First-principles data

Calculations on Ca4Pd4ZnCd in C2/m with PET-OMat-S (machine-learned potential) (remark: without LO-TO splitting) yield a highest Γ-point phonon frequency of 203 1/cm.
Calculations on Hf2Ta2CN3 in P3m1 with PBEsol (remark: without LO-TO splitting) yield a highest Γ-point phonon frequency of 716 1/cm.
With r²SCAN, we obtain for CdSn3TeSSe2 in Amm2 (at the lattice parameters of CdZn3TeSSe2) (remark: without LO-TO splitting) a highest Γ-point phonon frequency of 287 1/cm.
With HSE06+D3, we obtain for rhodium(III) bromide in C2/m (remark: without LO-TO splitting) a highest Γ-point phonon frequency of 271 1/cm.
With PBEsol, we obtain for Cs3TeO4H in P-43m (remark: without LO-TO splitting) a highest Γ-point phonon frequency of 753 1/cm.
With r²SCAN+D3(BJ), we obtain for Sr2ScSbO6 in I4/m (remark: without LO-TO splitting) a highest Γ-point phonon frequency of 798 1/cm.
Calculations on In7P2As2Sb3 in R3m (+2.4% strain applied along the [0001] axis) with r²SCAN (remark: without LO-TO splitting) yield a highest Γ-point phonon frequency of 298 1/cm.
With r²SCAN, we obtain for BiSeO in I4/mmm (at a pressure of 2 GPa) (remark: without LO-TO splitting) a highest Γ-point phonon frequency of 408 1/cm.
Calculations on CaVZnF6 in P312 (+2.4% biaxial strain in the (0001) plane) with r²SCAN (remark: without LO-TO splitting) yield a highest Γ-point phonon frequency of 443 1/cm.
Calculations on Mg2ScPd2 in C2/m (+1.6% uniaxial strain along [001]) with PET-OMAD-S (machine-learned potential) (remark: without LO-TO splitting) yield a highest Γ-point phonon frequency of 288 1/cm.
With PET-OMAD-S (machine-learned potential), we obtain for CdRh2Sn in Fm-3m (remark: without LO-TO splitting) a highest Γ-point phonon frequency of 185 1/cm.
Calculations on Ti6GaAs2 in P-62m with HSE06 (remark: without LO-TO splitting) yield a highest Γ-point phonon frequency of 350 1/cm.